DFT results

With GGA-PBE, we obtain for Sr4SeS3 [Pm-3m] (remark: doubtful: it includes the strain energy of another functional's geometry) an enthalpy of mixing ΔH_mix from the Fm-3m end members SrSe and SrS of 11.08 meV atom⁻¹.
Calculations on ScLuSiGeO7 [P1] with GGA-PBE (remark: doubtful: it includes the strain energy of another functional's geometry) yield an enthalpy of mixing ΔH_mix from the C2 end members LuScSi2O7 and LuScGe2O7 of 6.209 meV atom⁻¹.
Calculations on NiCoSi4 [R-3m] with DFT-LDA yield an enthalpy of formation of -0.57 eV atom⁻¹.
With GGA-PBE, we obtain for HgGeO3 [R32] a unit-cell parameter a of 5.575 angstrom and a lattice parameter c of 13.67 angstrom.
With PET-OMAD-S (machine-learned potential), we obtain for a 2D sheet of Ge2SeS a mixing enthalpy ΔH_mix with respect to GeSe and GeS in the same 2D structure of 4.247 meV atom⁻¹.
With PET-OMAD-S+D3(BJ) (machine-learned potential), we obtain for Hf2ZrS6 [C2/m] a mean atomic volume of 20.3 Å³ per atom.
With r²SCAN+rVV10, we obtain for the (110) surface of B2 CoGa [Pm-3m] (12.2 Å film) (remark: doubtful: it includes the strain energy of another functional's geometry) a surface energy of 2.00 J m⁻².
With GGA-PBE, we obtain for a V_Sc[0] center (site 2 of 3) in AlIn3Sc3N7 [Cm] (28 atoms/cell) (remark: doubtful: the moment doesn't fit the electron count, so bands are partly filled on this k-mesh) a total magnetization of the cell of 1.114 μ_B and a largest on-site spin moment of 0.389 μ_B.
With r²SCAN+rVV10, we obtain for a Fe_Sn center (site 2 of 3) in Sn3HfO8 [Pmmm] (1 in every 6 substituted) (remark: doubtful: it includes the strain energy of another functional's geometry) a substitution energy E_sub of 2.78 eV.
Calculations on Al2GaYN4 [P-42m] with GGA-PBEsol yield a computed maximum bandgap in the neighbourhood of the Fermi energy of 1.819 eV and a computed E_gap (HOMO-LUMO) of 1.819 eV.
With GGA-PBE, we obtain for a Ta_Hf center in hexagonal Laves phase Al2Hf (1 in every 12 substituted) a substitution energy E_sub of 0.75 eV.
Calculations on a Fe_Cr center in a sheet of GeCrTe3 (1 in every 6 substituted) with GGA-PBE yield a unit-cell parameter a of 6.878 angstrom, a distance between the outermost atomic planes of 3.452 angstrom, a mean dopant-site bond length (CN = 6) of 2.671 angstrom and a ΔA_atom/A_atom of -0.642 %.
Calculations on a V_Si[0] center in GeSiO4 [P2_1] (pure-element reservoirs, 24-atom supercell) with DFT-LDA (remark: doubtful: it includes the strain energy of another functional's geometry) yield a formation enthalpy of 15.75 eV.
Calculations on a (11-20)-oriented surface of AlBNP [P3m1] (film thickness 9.5 Å) with r2SCAN meta-GGA yield a CBM depth below vacuum of 3.22 eV.
With MACE-MPA-0 (machine-learned potential), we obtain for the (110) surface of TaVWSi6 [I4mm] (4.5 Å film) a surface energy of 1.70 J m⁻².
Calculations on the (100) surface of Sr2HfZrO6 [I4/m] (11.5 Å film) with PW91 yield an IP of 5.68 eV.
Calculations on a neutral P vacancy in zinc-blende InP [F-43m] (32-atom cell) with rVV10 (remark: doubtful) yield a total magnetization of the cell of 0.327 μ_B and a largest on-site spin moment of 0.021 μ_B.
With MACE-MPA-0 (machine-learned potential), we obtain for NiPtCoRu [P4mm] an enthalpy of formation of 0.03 eV atom⁻¹.
Calculations on the (110) surface of InBi [F-43m] (14.5 Å film) with SevenNet-0 (machine-learned potential) yield a surface energy of 0.30 J m⁻².
With r2SCAN meta-GGA, we obtain for Al4ScYN6 [Pm] an enthalpy of formation of -1.47 eV atom⁻¹.
With PBE+D3(BJ), we obtain for a 2D sheet of BiAgAsCl [R3m] (1-layer-thick film) a cleavage energy Ecl of 0.80 J m⁻².
Calculations on a H_i[0] center in GaInPSb [P222_1] (pure-element reservoirs, 32-atom supercell) with SevenNet-0 (machine-learned potential) yield a formation enthalpy of 0.57 eV.
With r²SCAN+rVV10, we obtain for a V_Te[0] center (site 2 of 6) in a sheet of BiScSb2Te6 (20 atoms/cell) (remark: doubtful) an IP of 5.08 eV.
With GLLB-SC, we obtain for a (11-20) film of CdS (about 8 Å thick, with Te for the outermost S) a computed E_gap of 3.27 eV.